Computed values

Within r2SCAN, Fe7Co8Al [Pm-3m] is found to have an E_f of -0.26 eV atom⁻¹.
Within r2SCAN, Mg2AlB5 [R-3m] is found to have an E_f of -0.17 eV atom⁻¹.
YCr4Ga8 [I4/mmm] was studied in r2SCAN, where its E_f equals -0.25 eV atom⁻¹.
Within r2SCAN, orthorhombic Cr3Au2Si6 [Immm] is found to have an E_f of -0.17 eV atom⁻¹.